According to r²SCAN+rVV10 with HSE06 band edges, the cubic MgPd(110)/rhombohedral BiAlO3(11-20) interface (remark: this method failed a lab check: a barrier's change between two metals on one substrate) has a Schottky barrier to the conduction band of 0.688 eV and a Schottky barrier to the valence band of 2.99 eV.
At the r²SCAN+rVV10 with HSE06 band edges level, the cubic HfB12(110)/orthorhombic Y3TaO7(100) interface, lattice match 2 (remark: this method failed a lab check: a barrier's change between two metals on one substrate) shows a Schottky barrier to the conduction band of 1.36 eV and a Schottky barrier to the valence band of 3.70 eV.
According to r²SCAN+rVV10 with HSE06 band edges, PtSe2 monolayer contacted by Cr(100) (remark: the sheet didn't stay whole; this method failed a lab check: a barrier's change between two contacts, against spectra) has a Schottky barrier to the conduction band of 2.14 eV and a Schottky barrier to the valence band of -0.399 eV.
According to r²SCAN+rVV10 with HSE06 band edges, Pm-3m Ti3AlC(100) on Pbam PbZrO3(001) (remark: this method failed a lab check: a barrier's change between two metals on one substrate) has a Schottky barrier to the conduction band of 0.396 eV and a Schottky barrier to the valence band of 3.14 eV.
At the r²SCAN+rVV10 with HSE06 band edges level, the tetragonal TiAl3(101)/monoclinic SrGa4O7(100) interface (remark: this method failed a lab check: a barrier's change between two metals on one substrate) shows a Schottky barrier to the conduction band of 0.735 eV and a Schottky barrier to the valence band of 3.64 eV.
At the r²SCAN+rVV10 with HSE06 band edges level, the hexagonal Re(10-10)/orthorhombic Ca2Ge(001) interface (remark: this method failed a lab check: a barrier's change between two metals on one substrate) shows a Schottky barrier to the conduction band of 0.698 eV and a Schottky barrier to the valence band of -0.00375 eV.
According to r²SCAN+rVV10 with HSE06 band edges, the cubic Ag(100)/cubic SrTe(100) interface (remark: this method failed a lab check: a barrier's change between two metals on one substrate) has a Schottky barrier to the conduction band of 0.644 eV and a Schottky barrier to the valence band of 1.55 eV.
According to r²SCAN+rVV10 with HSE06 band edges, the cubic ScPd3(100)/rhombohedral NaErS2(10-14) interface (remark: this method failed a lab check: a barrier's change between two metals on one substrate; 4f levels left out) has a Schottky barrier to the conduction band of 0.788 eV and a Schottky barrier to the valence band of 2.35 eV.
At the r²SCAN+rVV10 with HSE06 band edges level, monolayer GeS on TaSe2 (remark: this method failed a lab check: a barrier's change between two contacts, against spectra) shows a Schottky barrier to the conduction band of 2.13 eV and a Schottky barrier to the valence band of 0.272 eV.
At the r²SCAN+rVV10 with HSE06 band edges level, Ir(001) on LaScO3(100) (orthorhombic perovskite structure) shows a Schottky barrier to the conduction band of 2.66 eV.
At the r²SCAN+rVV10 with HSE06 band edges level, P63/mmc PdTe(10-10) on F-43m CdTe(110) (remark: this method failed a lab check: a barrier's change between two metals on one substrate) shows a Schottky barrier to the conduction band of 0.569 eV and a Schottky barrier to the valence band of 0.722 eV.
According to r²SCAN+rVV10 with HSE06 band edges, the hexagonal ScB2(0001)/rhombohedral Ba3P2O8(0001) interface (remark: this method failed a lab check: a barrier's change between two metals on one substrate) has a Schottky barrier to the conduction band of 5.89 eV and a Schottky barrier to the valence band of 1.17 eV.
At the r²SCAN with HSE06 band edges level, a NiSi2 contact on InGaP2(001) (remark: this method failed a lab check: a barrier's change between two contacts on one III–V crystal; this method failed a lab check: a barrier's change between two nitrides or other such compounds on Si or Ge) shows a Schottky barrier to the conduction band of 1.13 eV and a Schottky barrier to the valence band of 0.608 eV.
According to r²SCAN+rVV10 with HSE06 band edges, PdSe2 monolayer contacted by Rh(111) (remark: the sheet didn't stay whole; this method failed a lab check: a barrier's change between two contacts, against spectra) has a Schottky barrier to the conduction band of 1.02 eV and a Schottky barrier to the valence band of 1.23 eV.
At the r²SCAN+rVV10 with HSE06 band edges level, the V2O5(001) (shcherbinaite type)/Pt(001) interface shows a Schottky barrier to the conduction band of 0.542 eV.
According to r²SCAN+rVV10 with HSE06 band edges, the cubic Ag(111)/trigonal Mg4Ta2O9(0001) interface (remark: this method failed a lab check: a barrier's change between two metals on one substrate) has a Schottky barrier to the conduction band of 2.66 eV and a Schottky barrier to the valence band of 3.23 eV.